tetragonal Sr2ScTaO6 (space group P4/mmm), +1.5% uniaxial deformation along [001] by r²SCAN -> mean transverse strain ε_trans -0.256 %